SrMgP<sub>3</sub>O<sub>2</sub>N<sub>5</sub> (space group P2<sub>1</sub>/c), Sr-site Li by r2SCAN with HSE06 band edges (remark: further charges may be stable) -> (-/0) acceptor level above the valence band 1.05 eV, (-/0) acceptor level below the conduction band 4.56 eV
NaPr(SeO4)2 (space group P-1), Cl on O's site, site 2i at 0.27 0.8 0.98 by HSE06 (remark: further charges may be stable; 4f levels left out) -> (-/+) transition level above the valence band 2.76 eV, (-/+) transition level below the conduction band 3.03 eV
tetragonal barium magnesium disilicate, O-site vacancy, site 4e at 0.36 0.86 0.75 by r2SCAN with HSE06 band edges (remark: further charges may be stable; From another starting structure this defect rearranged the whole cell, so a lower form exists, its energies are upper limits, and its levels may be wrong) -> (0/+) donor level above the valence band 3.14 eV, (0/+) donor level below the conduction band 3.13 eV
NaBS<sub>2</sub> (sodium metathioborate) (space group R-3c), Na-site vacancy by r2SCAN with HSE06 band edges (remark: further charges may be stable) -> (-/0) acceptor level above the valence band 0.70 eV, (-/0) acceptor level below the conduction band 2.80 eV